DFT-r2SCAN gives the Ag2V3S6Te(10-10) surface in P-62m, no. 189 (14.1 Å film) a density of states within about 0.2 eV of the Fermi level of 0.290 states/eV per atom.

r²SCAN+rVV10 gives a sheet of TiMoReS6 in Cm (2 layers) a density of states within about 0.2 eV of the Fermi level of 0.181 states/eV per atom.

DFT-r2SCAN predicts that the YNi2Cu4(101) surface in I4/mmm, no. 139 (7.6 Å film) has a density of states within about 0.2 eV of the Fermi level of 0.618 states/eV per atom.

BEEF-vdW predicts that the CaAs(10-10) surface in P-62m, no. 189 (11.3 Å film) has a density of states within about 0.2 eV of the Fermi level of 0.280 states/eV per atom.